Simulation summary

r2SCAN+rVV10 gives the band of the N-H stretch of hydrogen-bonded NH2 bonded to Si (one mode per cell) at the reacting site after the step N-H* + Hf(NMe2)4 → N-Hf(NMe2)3* + HNMe2 on β-Si₃N₄(0001) with NH₂ and NH coverages of 6.0 and 6.0 nm⁻² (A_cell = 1.5 nm²) (remark: the product may have lower forms) an average bond length for the stretching mode of 1.019 Å, a Cartesian interatomic force constant along the bond of 38.5 eV/Å² and a H-bond contact distance between H and N of 2.14 Å.

transition-state theory on r2SCAN+rVV10 gives the reaction Mo(PhEt)2 → C16H19Mo* + H* (by C-H scission; Mo(PhEt)2 = bis(ethylbenzene)molybdenum) at a full inhibitor layer of ethanol (bound by EtOH → C2H5O* + ½ H2; 6.7 per nm²), less one molecule per cell, on bare W(110) (1.48 nm² cell, gas at 10 Pa) (remark: not checked against measurements; an unconfirmed saddle; assumes that the H is carried off; the inhibitors move aside, over an unknown barrier; the reference layer relaxed to a lower form; with estimated vibrations) a log10 of the net turnover frequency in s⁻¹ at 150 °C, neglecting competing reactions of -10.1, a log10 of the net turnover frequency in s⁻¹ at 250 °C, neglecting competing reactions of -8.7 and a log10 of the net turnover frequency in s⁻¹ at 350 °C, neglecting competing reactions of -7.8.

DFT-PBEsol gives CsCl-type RhAl with a Σ33 (441)[11̄0] symmetric tilt grain boundary (remark: not checked against measurements) a grain boundary energy of 1.581 J m⁻².

r2SCAN+rVV10//rev-vdW-DF2 predicts that Si(CH₃)₂(CHCH₂)* → Si(CH₃)(CHCH₂)* + CH₃* on Cu(111) (remark: the same calculation in rev-vdW-DF2 missed its lab check) has a forward activation barrier from the adsorbed reactant of 1.33 eV.

HSE06 on r2SCAN geometries predicts that an In atom (bonded to 6 O at 2.05 to 2.60 Å) in amorphous In-Ga mixed oxide with a molar In-to-Ga ratio of 2:1 (defect-free, melt-quenched sample 2) (remark: such values missed their lab check, which had only other elements; a learned potential made the glass) has a ¹¹⁵In quadrupolar coupling constant C_Q of -371 MHz.

r2SCAN+rVV10 gives the reaction Si-O + HF → Si-F + H-O of one molecule with one Si-O bond in low-density SiO₂ glass (representative scissile bond of 1.61 Å, attacked Si center 4-fold coordinated by O, departing O 2-fold by Si with a bond angle of 146°) (remark: not checked against measurements; the glass is a bond-switching model) a relative energy ΔE of the reactant complex (free gas + empty glass = 0) of -0.36 eV.

RPBE//rev-vdW-DF2 gives AlH(CH₃)₂F_ads → AlH(CH₃)₂_ads + F_ads on aluminum-terminated Al₃Ta(110) a forward activation barrier from the adsorbed reactant of 0.80 eV.

r2SCAN on r2SCAN+rVV10 geometries predicts that a free-standing (010) film of 6 cation layers cut from monoclinic (P21/c) ZrO2 (with 1 × (O replaced by NH) on each face per 27 Å² cell) (remark: not checked against measurements) has a surface energy (mean of both faces, relative to the crystal and free NH3 and H2O at 0 K) of 2.1 J m⁻², an energy measured from bulk monoclinic (P21/c) and reservoirs of free NH₃ and H₂O at 0 K of 588.4 meV per cation and a total-energy change per substitution of NH for O on the bare film, with uptake of NH₃ and release of H₂O (negative when energetically favoured) of 1.210 eV.